DFT results

| formula | space group | system | theory | strain energy per atom [meV atom⁻¹] | uniaxial normal stress (compression negative) [GPa] |
|---|---|---|---|---|---|
| orthorhombic LaGeN2F | Cmcm, #63 | -1.6% axial strain in the [100] direction | DFT (PBEsol) | 1.436 | -1.889 |